HISS run on Au1 Cu2(0 0 1) (I41/amd), 17.2 Å thin film (remark: doubtful) finished: electronic density of states near the Fermi level (within about 0.2 eV) = 0.278 states/eV per atom
rVV10 run on Pt1 Te6 V2 (C2/m), 2D sheet, 2-layer finished: workfunction = 4.93 eV
PET-OMat-S (machine-learned potential) run on Ca3 Zn4 (C2/m), Li-on-Zn substitution (8-fold site), sublattice concentration 1/20 finished: substitution energy E_sub = 0.49 eV
r2SCAN run on Fe1 Si1 Ta1 (Pnma), Ti-on-Ta substitution, sublattice concentration 1/8 finished: a = 6.136 angstrom, cell parameter along the b axis = 3.738 angstrom, unit-cell parameter c = 6.873 angstrom, doped-site bond distance d_avg, averaged over the 16 nearest neighbours = 2.871 angstrom, relative variation of the volume per atom = -0.187 %
PBEsol run on Ag1 Cu2 Li1 O4 (Pmm2) finished: average volume per atom = 11.2 Å3/atom
PBEsol run on juangodoyite Na2CuC2O6, Li-on-Na substitution, sublattice concentration 1/8 finished: net magnetic moment of the simulation cell (spin only) = 4 μB, largest on-site spin moment = 0.590 μB
rev-vdW-DF2 run on Hf3CSb (Cmcm), (100) surface, 7.0 Å film finished: electronic density of states near the Fermi level (within about 0.2 eV) = 0.737 states/eV per atom
WC run on Au2 Ba1 Si1(1 1 0) (I41/amd), 5.6 Å thin film finished: workfunction = 3.79 eV
r2SCAN run on Nb4 W3 (P1), neutral Nb-site vacancy (site 2 of 4), periodic cell with 35 atoms finished: electronic density of states near the Fermi level (within about 0.4 eV) = 0.802 states/eV per atom
optB88-vdW run on I3 Ru1 (R-3), 2D sheet, 5-layer finished: electronic density of states near the Fermi level (within about 0.2 eV) = 1.372 states/eV per atom
r2SCAN run on ordered Cs0.5Rb0.5TlI2 (P2/m), neutral Tl-site vacancy (site 2 of 2), supercell size: 32 atoms, reference: pure elements finished: formation energy E_f = 2.42 eV
HSE06 run on Mg4Al2Ta2SeN7 (P1), far pair (remark: doubtful: it includes the strain energy of another functional's geometry) finished: pair association energy (negative favors association) = -0.755 eV
B3LYP run on GaBP2 (P-4m2), neutral Kr interstitial, 32-atom cell finished: computed largest eigenvalue gap in the neighborhood of the Fermi level = 1.428 eV, computed gap between the highest occupied and lowest unoccupied levels = 1.428 eV
PET-OMAD-S (machine-learned potential) run on Bi2 Ca3 H1 Na1(1 0 0) (Immm), 9.2 Å thin film finished: surface formation energy = 0.72 J/m²
r2SCAN run on Rh1 Ru4 (P-3m1), Pt-on-Ru substitution (site 1 of 4), x_Pt = 12.5% finished: a = 2.709 angstrom, unit-cell parameter c = 21.61 angstrom, doped-site bond distance d_avg, averaged over the 12 nearest neighbours = 2.741 angstrom, relative variation of the volume per atom = 1.449 %
PBEsol run on ordered MgAl1.5Ga0.5O4 (Cm) finished: formation energy per atom = -2.78 eV atom⁻¹
HSE06 run on Au2 Mo1 Ni1 (P4mm), neutral Mo on the Ni site, periodic cell with 32 atoms (remark: doubtful: the cells may differ in a second way, such as a distortion that only some of them made, so their differences needn't come from the stated change) finished: electronic density of states near the Fermi level (within about 0.4 eV) = 0.453 states/eV per atom
HSE06 run on 4H-SiC finished: a = 3.073 angstrom, unit-cell parameter c = 10.06 angstrom, density ρ = 3.239 g cm⁻³, average nearest-neighbour interatomic distance = 1.881 angstrom, average distance from Si to its 4 nearest neighbors = 1.883 angstrom [lab value: a = 3.08 Å (4H, may contain about 1 at% Al, X-ray diffraction), density = 3.2 g/cm³ (4-layer polytype, ceramic, sintered, mixed 4H/6H, powder with 1.69 wt% O)]
r2SCAN run on Ge1 La3 S2(11-20) (P-3m1), 4.2 Å thin film finished: workfunction = 2.46 eV
r2SCAN+SOC run on Mg1 Nb1 Pt2 (P4/mmm), neutral H interstitial, supercell size: 32 atoms, reference: pure elements (remark: doubtful: it includes the strain energy of another functional's geometry) finished: formation energy E_f = 0.31 eV
PBEsol run on Cu1 Se1 Y2 (R-3m), Hf-on-Y substitution, sublattice concentration 1/14 finished: electronic density of states near the Fermi level (within about 0.4 eV) = 0.672 states/eV per atom
SG4 run on ordered InP0.25As0.75(10-10) (R-3m), 3.4 Å thin film finished: workfunction = 4.36 eV
MS1 run on Ti (R-3m) finished: electronic density of states near the Fermi level (within about 0.2 eV) = 1.052 states/eV per atom, mean Fermi velocity ⟨vF⟩ = 2.979 10⁵ m/s
MACE-MPA-0 (machine-learned potential) run on Hf5 N4 (R-3m), O-on-N substitution (site 2 of 2), sublattice concentration 1/16 finished: substitution energy E_sub = -1.19 eV